First-principles data

| Compound | Space group | Method | Magnetic moment [μB/atom] |
|---|---|---|---|
| MnCo2Al5 | I4/mmm | SOGGA | 0.23 |